compound  space group  method  result
F-43m ZnS(110) on Pa-3 RuS2(100)  -  r2SCAN+rVV10  work of separation (WoS) 0.776 J/m^2; closest atomic contact across the interface 2.34 Å; interface dipole 0.269 eV
Hf₂SiB  I4₁md  r2SCAN meta-GGA  atomic volume 15 Å³/atom
trigonal MgCl₂(0001) on top of orthorhombic Rb₂ZnCl₄(001)  -  r2SCAN+rVV10 with HSE06 band edges  valence band offset (MgCl₂ relative to Rb₂ZnCl₄) -1.60 eV; conduction band offset (MgCl₂ relative to Rb₂ZnCl₄) -0.560 eV
Tl₂Ge₂O₇  Imma  r2SCAN meta-GGA  magnetization M 0.0 μB/atom
In₀.₅Ga₀.₅As₀.₉₃₇₅Sb₀.₀₆₂₅–Al₀.₆₂₅Ga₀.₃₇₅As₀.₁₂₅Sb₀.₈₇₅ heterointerface, strained to InP (001)  -  HSE06 + SOC  conduction band offset (Al₀.₆₂₅Ga₀.₃₇₅As₀.₁₂₅Sb₀.₈₇₅ relative to In₀.₅Ga₀.₅As₀.₉₃₇₅Sb₀.₀₆₂₅) 0.904 eV; valence band offset (In₀.₅Ga₀.₅As₀.₉₃₇₅Sb₀.₀₆₂₅ relative to Al₀.₆₂₅Ga₀.₃₇₅As₀.₁₂₅Sb₀.₈₇₅) -0.412 eV; computed band gap E_g of In₀.₅Ga₀.₅As₀.₉₃₇₅Sb₀.₀₆₂₅ 0.562 eV; computed band gap E_g of Al₀.₆₂₅Ga₀.₃₇₅As₀.₁₂₅Sb₀.₈₇₅ 1.05 eV
hexagonal Ru(0001) grown on tetragonal TaO₂(100)  -  r2SCAN+rVV10  work of separation (WoS) 2.21 J/m^2; closest atomic contact across the interface 2.07 Å; contact potential difference 0.752 eV
In₀.₇₅Al₀.₂₅As–In₀.₂₅Al₀.₇₅As heterointerface, strained to InP (001)  -  HSE06 + SOC  conduction band offset (In₀.₂₅Al₀.₇₅As relative to In₀.₇₅Al₀.₂₅As) 0.629 eV; valence band offset (In₀.₇₅Al₀.₂₅As relative to In₀.₂₅Al₀.₇₅As) 0.246 eV; computed band gap E_g of In₀.₇₅Al₀.₂₅As 0.878 eV; computed band gap E_g of In₀.₂₅Al₀.₇₅As 1.75 eV
In₀.₃₁₂₅Ga₀.₆₈₇₅As₀.₁₂₅Sb₀.₈₇₅–AlAs₀.₃₁₂₅Sb₀.₆₈₇₅ heterointerface, strained to GaSb (001)  -  HSE06 + SOC  conduction band offset (AlAs₀.₃₁₂₅Sb₀.₆₈₇₅ relative to In₀.₃₁₂₅Ga₀.₆₈₇₅As₀.₁₂₅Sb₀.₈₇₅) 0.508 eV; valence band offset (In₀.₃₁₂₅Ga₀.₆₈₇₅As₀.₁₂₅Sb₀.₈₇₅ relative to AlAs₀.₃₁₂₅Sb₀.₆₈₇₅) 0.526 eV; computed band gap E_g of In₀.₃₁₂₅Ga₀.₆₈₇₅As₀.₁₂₅Sb₀.₈₇₅ 0.333 eV; computed band gap E_g of AlAs₀.₃₁₂₅Sb₀.₆₈₇₅ 1.37 eV